First-principles data

## Sc₂GeSiO₇ in Cm
GGA-PBEsol results
electron effective mass: 2.21 m_e

## ScInN₂ in R-3m, Zr_Sc, under +1.2% of biaxial strain in the (0001) plane ({111} on the underlying cubic axes), 25% Zr
GGA-PBEsol results
computed maximum bandgap in the neighbourhood of the Fermi energy: 1.722 eV
computed ε(lowest unoccupied) − ε(highest occupied): 0.000 eV

## NiSi2 in Fm-3m, (110) surface, 5.8 Å film
GGA-PBE results
work function: 4.97 eV
expt.: NiSi2 (Fm-3m): work function = 5.03 eV

## SrAlGe, (11-20) film, about 11 Å thick (on the ordered crystal's own axes)
PBEsol+D3(BJ) results
DOS within ~0.2 eV of EF: 0.451 states/eV per atom

## SrCa₅ in C2/m
vdW-DF-cx results
DOS within ~0.4 eV of EF: 1.112 states/eV per atom

## Mg4ZnO5 in R-3m, neutral Zn vacancy, 40-atom cell, from the pure elements
SevenNet-0+D3(BJ) (machine-learned potential) results
defect formation energy: 4.75 eV

## ScZnAlO4 in R3m
DFT-LDA results
C33: 327.5 GPa
C44: 63.45 GPa

## Sc2GaAl3N6 in Cm
PET-MAD-S 1.6 (machine-learned potential) results
enthalpy of formation: -1.47 eV per atom